First-principles data

transfer of one hydrogen atom from CH3OH* to the surface, leaving CH3O*, on Rh(111) initially covered with 1.9 Cp rings/nm², periodic surface cell of 1.57 square nanometres by optB88-vdW//rev-vdW-DF2 (remark: the same calculation in rev-vdW-DF2 missed its lab check on clean surfaces' barriers; it binds differently on the clean surface; the clean surface's cell may differ in width) → transition-state destabilisation relative to the clean surface, both energies referenced to the gas (positive = less stable) -0.07 eV
reaction Ir(EtCp)(chd)* → Ir(EtCp)* + chd* on Ir(211) precovered with 7.7 CO per nm², 1.82 nm² cell, chd: 1,3-cyclohexadiene by RPBE//rev-vdW-DF2 (remark: the barrier may be far too high, as the path may not begin at the reactant's lowest pose; the saddle has no imaginary mode on a rigid slab; the clean surface's value is doubtful) → transition-state destabilisation relative to the clean surface, both energies referenced to the gas (positive = less stable) 5.00 eV
CH3OH(ads) → CH3O(ads) + H(ads) on MeCp-covered Ru(0001) (1.9 MeCp/nm²), periodic surface cell of 1.59 square nanometres by rev-vdW-DF2 (remark: this method missed its lab check on clean surfaces' barriers; the clean surface's cell may differ in width) → transition-state destabilisation relative to the clean surface, both energies referenced to the gas (positive = less stable) 0.02 eV
elementary step MoBr4* → MoBr3* + Br* on NH-covered Mo(110) with 10.7 preadsorbed NH per nm², periodic surface cell of 1.12 square nanometres by optB88-vdW//rev-vdW-DF2 (remark: the same calculation in rev-vdW-DF2 missed its lab check on clean surfaces' barriers; the clean surface's value is doubtful) → transition-state destabilisation relative to the clean surface, both energies referenced to the gas (positive = less stable) 3.15 eV